According to HSE06+BSE, trigonal NaInSiF₆ in P312 has an electron–hole binding energy of the lowest direct excitonic state of 1.380 eV, a spectral position of the lowest-energy bright exciton of 4.092 eV and a refractive index at 589 nm including excitonic effects of 1.705.
At the GGA-PBEsol level, monoclinic Na₃YP₂O₈ in C2/m shows an effective mass of electrons of 0.49 m0.
According to AM05, tetragonal Pt₂PdAl in P4/mbm has a density of states N(E) averaged over approximately E_F ± 0.4 eV of 0.645 states/eV per atom.
According to TPSS, tetragonal tantalum diantimonide in P4/nmm has a volume of 22.7 Å³/atom.
At the DFT-LDA level, Mn2GeSe4 in I-42m shows a net magnetization of 0.00 Bohr magnetons per atom.
According to PET-MAD-S 1.6 (machine-learned potential), trigonal MoNbCSn in P3̄m1 has a wavenumber of the lowest-lying optical phonon at the Brillouin zone centre (negative if imaginary) of 64.74 cm^-1.
At the TPSSh level, tetragonal TiSiC₂ in P4̄m2 (at a pressure of 5 GPa) shows a calculated energy gap of 1.22 eV.
At the HSE level, cubic gold in Fm3̄m (biaxial ε_∥ = +3%, (111) plane) shows a density of states N(E) averaged over approximately E_F ± 0.2 eV of 0.235 states/eV per atom, a mean carrier speed at the Fermi energy of 16.34 10⁵ m/s and a mean in-plane normal stress in the tension-positive convention of 3.238 GPa.
At the DFT-LDA level, tetragonal Be₂SSe in P4̄m2 (biaxial ε_∥ = +2%, (100) plane) shows a calculated smallest valence-to-conduction band gap at the same k-point of 2.555 eV.
According to PET-MAD-S 1.6 (machine-learned potential), orthorhombic GaB₄As₄Sb in Imm2 (using the GaB₄P₄Sb cell parameters) (remark: without LO-TO splitting) has a highest optical phonon frequency at Γ of 778 cm^-1.
According to GGA-PBEsol, tetragonal lithium rhenate(VII) in I4̄ (remark: without LO-TO splitting) has a highest optical phonon frequency at Γ of 1014 cm^-1.
At the PET-OMAD-S (machine-learned potential) level, orthorhombic GaAl₂B₂As₅ in Imm2 shows a wavenumber of the lowest-lying optical phonon at the Brillouin zone centre (negative if imaginary) of 62.63 cm^-1, a lattice thermal conductivity at room temperature, averaged over x, y and z of 24.69 W/m·K and a Tr(κ_L)/3 at room temperature with zero isotopic mass variance of 25.40 W/m·K.
At the optB88-vdW level, hexagonal WNbS₂Se₂ in P6̄m2 (remark: without LO-TO splitting) shows a highest optical phonon frequency at Γ of 401 cm^-1.
At the r²SCAN level, orthorhombic ScSbO₄ in Cmmm (biaxial ε_∥ = -2%, (010) plane) shows a first-shell O bond distance (max.) of 2.169 Å and a strain component in the direction normal to (010) of 0.767 %.
At the HSE level, trigonal RbCaSbCl₆ in P312 shows a formation energy of -1.75 eV atom⁻¹.
At the GGA-PBEsol level, tetragonal W₅Ti₃ in P4̄m2 (remark: doubtful) shows a density of states N(E) averaged over approximately E_F ± 0.2 eV of 1.012 states/eV per atom.
According to HSE, TaIrCu in Cmcm has a formation energy of -0.51 eV atom⁻¹.
According to HISS, monoclinic P₄Se₄Br₃Cl in Cm has a calculated energy gap of 1.56 eV.
At the r²SCAN level, orthorhombic YScIn₂N₄ in Cmmm shows a wavenumber of the lowest-lying optical phonon at the Brillouin zone centre (negative if imaginary) of 114.6 cm^-1.
At the GGA-PBEsol level, Zr4TiHfN6 in P3m1 shows a wavenumber of the lowest-lying optical phonon at the Brillouin zone centre (negative if imaginary) of 85.30 cm^-1, a ρ_ab (phonon-limited, 300 K) of 15.85 μΩ·cm, a 300 K lattice-scattering resistivity along c of 17.75 μΩ·cm, an electron-phonon coupling strength λ of 0.683 and an electron mean free path (EMFP) at room temperature of 5.166 nm.
According to TM, cubic Ba₂IrPdO₆ in Fm3̄m (using the Ba₂IrNiO₆ cell parameters) has a density of states N(E) averaged over approximately E_F ± 0.2 eV of 0.510 states/eV per atom, an electron spin polarization in an energy window around E_F of -59.10 % and a maximum spin magnetic moment on a single atom of 1.487 μB.
According to PET-OMAD-S (machine-learned potential), orthorhombic InGaAl₂N₄ in Amm2 (remark: without LO-TO splitting) has a highest optical phonon frequency at Γ of 715 cm^-1.
At the r²SCAN level, Mo2WRu3Ni6 in C2/m (-3.6% biaxial strain in the (001) plane) shows a wavenumber of the lowest-lying optical phonon at the Brillouin zone centre (negative if imaginary) of 93.19 cm^-1.
At the DD-RSH-CAM level, KSc2NbO6 in R3 shows a calculated energy gap of 6.48 eV.
According to MACE-MPA-0 (machine-learned potential), cubic LuNi₄Au in F4̄3m has a volume of 13.8 Å³/atom.
According to BEEF-vdW, monoclinic NbWTiC₃ in Cm has a density of states N(E) averaged over approximately E_F ± 0.2 eV of 0.641 states/eV per atom.
At the BEEF-vdW level, rhombohedral BaPdNiSi in R3m shows a formation energy of -0.52 eV atom⁻¹.
According to PET-OMAD-S (machine-learned potential), tetragonal Mg₄SSe₂Te in P4̄m2 has a volume of 26.8 Å³/atom.
According to r²SCAN, orthorhombic cobalt monoboride in Pnma ((001) biaxial strain, ε_∥ = +1.6%, ε_⊥ = 0) has a wavenumber of the lowest-lying optical phonon at the Brillouin zone centre (negative if imaginary) of 182.2 cm^-1.
According to HSE06+D3(BJ), triclinic NbIO₄F₂ in P1 has a Debye characteristic temperature from elastic data of 308.7 K.
At the vdW-DF2 level, rhombohedral YGaH₆ in R3̄m (remark: without LO-TO splitting) shows a highest optical phonon frequency at Γ of 1617 cm^-1.
At the GGA-PBEsol level, orthorhombic Ta₃Ir₅ in Amm2 (at a pressure of 6 GPa) shows a density of states N(E) averaged over approximately E_F ± 0.2 eV of 0.547 states/eV per atom.